Calculated properties

BLYP predicts that L12 Pt3Ag (space group Pm-3m) has a mean Fermi velocity ⟨vF⟩ of 3.837 10⁵ m/s.
PBEsol gives YBi (space group Pm-3m) (on the lattice of ScBi) (remark: doubtful) a mean Fermi velocity ⟨vF⟩ of 3.619 10⁵ m/s.
WC gives Si (space group R-3m) (remark: doubtful) a mean Fermi velocity ⟨vF⟩ of 14.81 10⁵ m/s.
AM05 predicts that Al3Ga (space group Pm-3m) has a mean Fermi velocity ⟨vF⟩ of 12.82 10⁵ m/s.